Calculated properties

At the HSE06 level, LiRhO2 [No. 227] shows a calculated band gap Eg of 3.37 eV.
According to r2SCAN+D4, 1T-HfS2 [P-3m1] has a cell volume per atom of 22.8 Å3/atom.
According to r2SCAN+rVV10, the (111) surface of InPb3 [Pm-3m] has an electron work function of 3.94 eV.
At the VASP (PBEsol) level, beryllium-doped GaAs containing 20 mol% InAs, with a dopant concentration of 10^19.6 cm⁻³, after growth in 10^−1 bar of hydrogen at 900 °C and anion share 0.62 followed by annealing at 725 °C shows a log10 of the hole concentration in cm⁻³ of 19.60, a decimal logarithm of the solubility in atoms per cubic centimetre of 20.76 and a supersaturation (μ − μ_sat) of -0.652 eV.
At the HSE06 level, CsAsO3 [No. 148] shows a calculated band gap Eg of 4.33 eV.
According to r2SCAN, Ba2Rh3IrP4 [P-4m2] has a net magnetic moment μ of 0.00 μ_B/atom.
According to r2SCAN+rVV10, AgGaSnS4 [No. 82] has a net magnetic moment μ of 0.00 μ_B/atom.
According to r2SCAN+rVV10, the (21-30) surface of LaTa3B2 [No. 191] has a γ_surf of 2.40 J/m2.
In experiments on Pb (fcc, Fm-3m), the mean surface energy is 0.6 J/m². According to PBE, the (10-10) surface of hcp lead [No. 194] has a γ_surf of 0.29 J/m2.
At the RPBE level, the (0001) surface of MgRh3Te6 [No. 148] (remark: on (0001), nearest to Mg and Te) shows a DFT-RPBE energy of side-by-side CH4 dissociation products of 1.32 eV.
According to PBE, the (011) surface of CrIr [Pmma] (no spin) has an electron work function of 4.78 eV.
According to PBE, ScZrCu4Sn2 [No. 187] has a cell volume per atom of 17.2 Å3/atom.
According to r2SCAN+rVV10, the (100) surface of FeSi-type RuGe has an electron work function of 4.67 eV.
According to r2SCAN, a hydrogen interstitial defect in Hf2Al5 [No. 63] has an Eb of one added H atom of -0.40 eV, a ΔV_rel(H_i) of 2.4 Å^3 and a change in total magnetization of the cell upon insertion of one H atom of 0.00 μB.
According to r2SCAN, the (0001) surface of BaCu4As2 [No. 166] has a γ_surf of 0.84 J/m2.
At the r2SCAN+rVV10 level, the (210) surface of TiPdPb [No. 216] shows an electron work function of 4.32 eV.